Computed values

According to PBEsol, La$_2$Sn$_5$ (P2/m) has a N(E) within ~0.4 eV of E$_F$ of 0.492 states/eV per atom.

According to HSE06, a substitutional Nb impurity at the Sc site (16-fold site) in Sc$_3$Pt$_7$Si$_4$ (P$\bar{1}$) (1 out of 6) has a N(E) within ~0.4 eV of E$_F$ of 0.359 states/eV per atom.